DFT results

We ran r2SCAN+rVV10 on a surface Hf atom (bonded to 4 O and 2 F, and to N of the adsorbate; 1.0 Å below the adsorbate-free surface's top heavy atom) beside intact adsorbed aniline on fluorinated monoclinic HfO2(001), with 7.6 bridging F per nm² (coverage 0.95 per nm²) (remark: one of several forms of this termination; the surface is metastable, as it has a lower form) and found that its shortest Hf-O bond distance is 1.93 Å, its longest Hf–O bond length is 2.26 Å, its shortest Hf-F bond distance is 2.11 Å, its longest Hf–F bond length is 2.18 Å and its substrate–adsorbate bond distance d(Hf–N) is 2.39 Å.